Simulation summary

Crystal, Space group, System, Functional, Remark, Specific surface energy [J m-2]
YSO, Cmce, "(110) surface, 7.7 Å film", SCAN+rVV10, doubtful: it includes the strain energy of another functional's geometry, 1.4
Pd3Zn2Al2, R-3m, "(10-11) surface, 10.8 Å film", LDA, doubtful: it includes the strain energy of another functional's geometry, 1.9
HfVGe, P4/nmm, "(100) surface, 11.0 Å film", vdW-DF3-opt1, doubtful: it includes the strain energy of another functional's geometry, 2.7
Ta3W2Mo, P3m1, "(11-20) surface, 6.8 Å film", GGA-PBEsol, -, 3.1
hexagonal Nb4B2SnAs, P-6m2, "(11-20) face, t_film = 6.6 Å", MACE-MPA-0 (machine-learned potential), -, 2.2
rhombohedral Ru2RhCoAl4, R3m, "(11-20) face, t_film = 4.2 Å", LDA, doubtful: it includes the strain energy of another functional's geometry, 2.7
RhPtNi2, P4mm, "(110) surface, 7.5 Å film", vdW-DF2, doubtful: it includes the strain energy of another functional's geometry, 1.6
Zr2TiAu, P4/mmm, "(110) surface, 6.6 Å film", PET-OMAD-S (machine-learned potential), -, 1.5
orthorhombic RbMnO4, Pnma, "(001) face, t_film = 7.6 Å", GGA-PBEsol, -, 0.1
tetragonal Pd7CuP2, I4/mmm, "(100) face, t_film = 7.8 Å", r²SCAN, -, 1.3
orthorhombic GaNbO4, Pnc2, "(110) face, t_film = 8.5 Å", LDA, doubtful: it includes the strain energy of another functional's geometry, 1.6
Sc7Ge2Te2, Imm2, "(010) surface, 20.6 Å film", PET-OMat-S (machine-learned potential), -, 1.3
monoclinic Ba2AlSiP, P21/m, "(010) face, t_film = 4.3 Å", HSE06, -, 0.4
InAl2As3, Cc, "(010) surface, 18.5 Å film", HSE03, doubtful: it includes the strain energy of another functional's geometry, 0.7
rhombohedral PtCu6, R-3, "(10-11) face, t_film = 12.9 Å", r²SCAN+SOC, doubtful: it includes the strain energy of another functional's geometry, 1.8
monoclinic Ni2GaP, P21/c, "(010) face, t_film = 8.4 Å", LDA, doubtful: it includes the strain energy of another functional's geometry, 1.7
monoclinic Rh2In9, P21/c, "(001) face, t_film = 14.5 Å", GGA-PBEsol, -, 0.9
tetragonal NbNi2Al3, P4/mmm, "(110) face, t_film = 6.0 Å", WC, -, 2.1
rhombohedral BaZn2Al, R-3m, "(11-20) face, t_film = 4.4 Å", r²SCAN, -, 0.7
tetragonal Ni5Zn2As, I4/mmm, "(100) face, t_film = 7.2 Å", PET-OMat-S (machine-learned potential), -, 1.6
trigonal MgCdSSe, P3m1, "(11-20) face, t_film = 10.4 Å", mBEEF, doubtful: it includes the strain energy of another functional's geometry, 0.4
tetragonal WIr2Ga, P4/mmm, "(110) face, t_film = 4.0 Å", r²SCAN+SOC, doubtful: it includes the strain energy of another functional's geometry, 2.6
monoclinic Ga2AlBAs4, Cm, "(010) face, t_film = 9.6 Å", HISS, doubtful: it includes the strain energy of another functional's geometry, 0.7
tetragonal NbMo4, I4/m, "(110) face, t_film = 15.0 Å", HSE06, doubtful: it includes the strain energy of another functional's geometry, 3.4
tetragonal Mg2SeTe, P4/mmm, "(110) face, t_film = 8.6 Å", r²SCAN, -, 0.3
tetragonal WRhPtNi, I-4m2, "(100) face, t_film = 5.7 Å", HSE06, doubtful: it includes the strain energy of another functional's geometry, 3.0
EuCoGe3, I4mm, "(100) surface, 4.2 Å film", HSE06, doubtful: it includes the strain energy of another functional's geometry, 0.7
monoclinic SrP2, P21/c, "(001) face, t_film = 11.9 Å", vdW-DF3-opt2, doubtful: it includes the strain energy of another functional's geometry, 0.8
monoclinic CaTl2Br4, C2/m, "(100) face, t_film = 18.3 Å", LDA, doubtful: it includes the strain energy of another functional's geometry, 0.1
hexagonal Hf2Fe3Sn, P63/mmc, "(10-10) face, t_film = 8.8 Å", r²SCAN+SOC, doubtful: it includes the strain energy of another functional's geometry, 2.4
tetragonal ZrRhAg2, I4/mmm, "(100) face, t_film = 5.7 Å", SG4, -, 2.1
hexagonal La3Rh2CuIn3, P-62m, "(10-10) face, t_film = 13.0 Å", PET-OMAD-S (machine-learned potential), -, 1.0